Computed values

wurtzite GaN (space group P63mc), B on Ga's site next to Li on Ga's site, charge -2, C1 symmetry, local vibrational mode: the 8th highest of 8 found about its light atoms, in a phonon gap by r2SCAN (remark: its lab check passed, but had no case like this; further local modes may be missing) => ¹¹B→¹⁰B isotope shift of the harmonic frequency for the defect's B atom 1.8 cm-1, harmonic ¹⁴N → ¹⁵N isotope shift for an N atom 1.55 Å from the defect B atom -5.0 cm-1